Computed values

With r2SCAN with semicore states, we obtain for a Ga atom (bonded to 5 O at 1.89 to 1.99 Å) in InGaZnO4 (amorphous, quench rate = 270 K/ps) (quenched, defect-free, sample ID 4) (remark: such values missed their lab check; a learned potential made the glass) a ⁷¹Ga C_Q of 15.7 MHz.
Calculations on the band of the O-H stretch of OH bonded to Si (2 modes per cell) at the reacting site before the step O-H* + Hf(NEtMe)4 → O-Hf(NEtMe)3* + HNEtMe on hydroxylated α-cristobalite SiO2(101) (single silanols, 4.9 OH/nm²) (computational cell 1.6 nm² in area) with r2SCAN+rVV10 (remark: such values missed their lab check in r2SCAN+rVV10) yield a mean harmonic wavenumber weighted by IR intensity of 3773 1/cm, an anharmonic frequency (Morse estimate) of 3582 1/cm and a harmonic wavenumber ν̃ of the deuterated analogue (D instead of H) of 2747 1/cm.
With harmonic transition-state theory on optB88-vdW//rev-vdW-DF2, we obtain for CCH2CHCH(O)CHC(a) → CHCH(O)CHC(a) + CH2C(a) on the ruthenium (0001) surface (remark: the same calculation in rev-vdW-DF2 missed its lab check on barriers) a log10 of the rate constant of the forward reaction in s⁻¹ at 200 °C of 5.6, a log10 of the rate constant of the forward reaction in s⁻¹ at 300 °C of 7.0, a log10 of the rate constant of the forward reaction in s⁻¹ at 400 °C of 7.9 and a log10 of the site-normalized backward rate constant in s⁻¹ at unit coverages, 300 °C of 6.5.
With optB88-vdW//r2SCAN+rVV10, we obtain for MoCl5 adsorbed on a full inhibitor layer of acetylacetone (enol) (bound by Hacac + OH* → C5H7O2* + H2O; 3.3 per nm²), less one molecule per cell, on amorphous HfO2 with 6.7 OH per 100 Å² of surface (1.19 nm² of surface per supercell) (remark: not checked against measurements; one patch of a glass that a learned potential made) an adsorption energy for molecular (undissociated) adsorption, negative if favorable of -0.97 eV.